DFT results

- Sb2 Se1 Te2 in R3m, rhombohedral, -1.6% biaxial strain in the (0001) plane: PBE+D3(BJ) perpendicular strain ε_⊥ along the (0001) normal 1.756 %
- Mo4Se5Te3 in P3m1, +3.6% biaxial strain in the (0001) plane: PBE+D3(BJ) perpendicular strain ε_⊥ along the (0001) normal -1.535 %
- aluminum orthoarsenate in P3₁21, trigonal, +3% biaxial strain in the (0001) plane: DFT (PBE) perpendicular strain ε_⊥ along the (0001) normal -1.353 %
- Fe3 O6 Ti1 in R3, rhombohedral, +1% biaxial strain in the (0001) plane: DFT (PBE) perpendicular strain ε_⊥ along the (0001) normal -0.958 %
- Na3 S3 Sb1 Se1 in R3m, rhombohedral, -2.25% biaxial strain in the (0001) plane: r2SCAN meta-GGA (remark: doubtful) perpendicular strain ε_⊥ along the (0001) normal 1.917 %
- ordered K₀.₅Li₀.₅TaO₃ in R3, rhombohedral, -0.75% biaxial strain in the (0001) plane: DFT (PBEsol) perpendicular strain ε_⊥ along the (0001) normal 0.265 %
- α-Si3N4 in P31c, -2% biaxial strain in the (0001) plane: DFT (PBEsol) perpendicular strain ε_⊥ along the (0001) normal 1.265 %
- Pt2 Rh1 in P3̄m1, trigonal, +1.5% biaxial strain in the (0001) plane: DFT (PBE) perpendicular strain ε_⊥ along the (0001) normal -1.375 %
- Li1 Pt2 Sn1 in P6₃/mmc, hexagonal, +1.5% biaxial strain in the (0001) plane: r2SCAN meta-GGA perpendicular strain ε_⊥ along the (0001) normal -1.631 %
- ordered GaSe₀.₈₇₅S₀.₁₂₅ in P3m1, trigonal, -1.2% biaxial strain in the (0001) plane: PBE+D3(BJ) perpendicular strain ε_⊥ along the (0001) normal 0.743 %
- paraelectric lithium metatantalate, +4.5% biaxial strain in the (0001) plane: r2SCAN meta-GGA perpendicular strain ε_⊥ along the (0001) normal -2.938 %
- Hf2 Se10 Ta2 Ti1 in P3m1, trigonal, +0.5% biaxial strain in the (0001) plane: PBE+D3(BJ) perpendicular strain ε_⊥ along the (0001) normal -0.226 %